Computed values

Calculations on the La-Mg-Zn compound La2MgZn2 [Cmmm, #65] with DFT (r2SCAN) yield an electrons per atom (filled shells, La 5d) of 2.8, a band centre from the Fermi level (filled shells, La 5d) of -1.40 eV, an electrons per atom (filled shells, La 4f) of 0.1, a band centre from the Fermi level (filled shells, La 4f) of -0.91 eV, an electrons per atom (filled shells, Zn 3d) of 9.9 and a band centre from the Fermi level (filled shells, Zn 3d) of -7.29 eV. Calculations on cesium cobalt iron fluoride (Cs2Co3FeF12) [R-3m, #166] with r2SCAN+U yield an electrons per atom (filled shells, F 2p) of 5.7 and a band centre from the Fermi level (filled shells, F 2p) of -4.17 eV. Calculations on thallium barium iodide (TlBa3I2) [Immm, #71] with r2SCAN+rVV10 yield an electrons per atom (filled shells, I 5p) of 5.7 and a band centre from the Fermi level (filled shells, I 5p) of -5.04 eV. With DFT (r2SCAN), we obtain for weberite-type La3TaO7 an electrons per atom (filled shells, La 5d) of 1.1, a band centre from the valence band top (filled shells, La 5d) of -2.11 eV, an electrons per atom (filled shells, La 4f) of 0.2, a band centre from the valence band top (filled shells, La 4f) of -1.06 eV, an electrons per atom (filled shells, Ta 5d) of 2.3 and a band centre from the valence band top (filled shells, Ta 5d) of -3.35 eV. With DFT (r2SCAN), we obtain for FeAsP [Pmn21] an electrons per atom (filled shells, Fe 3d) of 7.0, a band centre from the valence band top (filled shells, Fe 3d) of -1.64 eV, an electrons per atom (filled shells, As 4s) of 1.7, a band centre from the valence band top (filled shells, As 4s) of -10.96 eV, an electrons per atom (filled shells, As 4p) of 3.4 and a band centre from the valence band top (filled shells, As 4p) of -3.76 eV. Calculations on Rb3Sb2Br9 [P-3m1, #164] with r2SCAN+rVV10 yield an electrons per atom (filled shells, Rb 4p) of 6.0, a band centre from the valence band top (filled shells, Rb 4p) of -10.77 eV, an electrons per atom (filled shells, Sb 5s) of 1.9, a band centre from the valence band top (filled shells, Sb 5s) of -8.02 eV, an electrons per atom (filled shells, Sb 5p) of 2.2 and an electrons per atom (filled shells, Br 4p) of 5.5. With DFT (r2SCAN), we obtain for W6B4C [Pbam, #55] an electrons per atom (filled shells, W 5d) of 4.9, a band centre from the Fermi level (filled shells, W 5d) of -4.20 eV, an electrons per atom (filled shells, B 2p) of 2.5, a band centre from the Fermi level (filled shells, B 2p) of -5.53 eV, an electrons per atom (filled shells, C 2p) of 3.3 and a band centre from the Fermi level (filled shells, C 2p) of -6.27 eV. Calculations on RbPaTe2Cl [P21/m, #11] with r2SCAN+rVV10 yield an electrons per atom (filled shells, Rb 4p) of 6.0, a band centre from the valence band top (filled shells, Rb 4p) of -11.56 eV, an electrons per atom (filled shells, Pa 6d) of 2.4, an electrons per atom (filled shells, Pa 5f) of 1.8, a band centre from the valence band top (filled shells, Pa 5f) of -0.78 eV and an electrons per atom (filled shells, Te 5s) of 1.7. With DFT (r2SCAN), we obtain for the La-Zn-Al compound La8ZnAl2 [Immm, #71] an electrons per atom (filled shells, La 5d) of 2.4, a band centre from the Fermi level (filled shells, La 5d) of -1.20 eV, an electrons per atom (filled shells, La 4f) of 0.1, a band centre from the Fermi level (filled shells, La 4f) of -0.83 eV, an electrons per atom (filled shells, Zn 3d) of 9.9 and a band centre from the Fermi level (filled shells, Zn 3d) of -6.91 eV. With DFT (r2SCAN), we obtain for the La-Pt compound La2Pt [C2/m, #12] an electrons per atom (filled shells, La 5d) of 2.1, a band centre from the Fermi level (filled shells, La 5d) of -1.79 eV, an electrons per atom (filled shells, La 4f) of 0.1, a band centre from the Fermi level (filled shells, La 4f) of -2.01 eV, an electrons per atom (filled shells, Pt 5d) of 8.9 and a band centre from the Fermi level (filled shells, Pt 5d) of -3.58 eV. Calculations on zirconium aluminum oxide (Zr10Al6O) [P-31m, #162] with DFT (r2SCAN) yield an electrons per atom (filled shells, Zr 4d) of 3.0, a band centre from the Fermi level (filled shells, Zr 4d) of -1.45 eV, an electrons per atom (filled shells, Al 3p) of 2.3, a band centre from the Fermi level (filled shells, Al 3p) of -1.79 eV, an electrons per atom (filled shells, O 2p) of 4.9 and a band centre from the Fermi level (filled shells, O 2p) of -6.33 eV. Calculations on C28H32B2N8O2S4U [P-1] with r2SCAN+rVV10 yield an electrons per atom (filled shells, O 2p) of 4.2, a band centre from the valence band top (filled shells, O 2p) of -3.68 eV, an electrons per atom (filled shells, S 3p) of 4.3 and a band centre from the valence band top (filled shells, S 3p) of -2.06 eV.